Computed values

At the r²SCAN+rVV10 level, Dy-doped layered hexagonal GaN (4.17% of cation sites, layers held flat) (zero stress, one Ga$_{46}$Dy$_2$N$_{48}$ special quasirandom structure (SQS)) shows an effective coordination number of Ga of 3.5, a mean bond length of Ga of 1.944 Å, an effective coordination number of Dy of 4.5, a mean bond length of Dy of 2.216 Å, an effective coordination number of N of 3.5 and a mean bond length of N of 1.948 Å.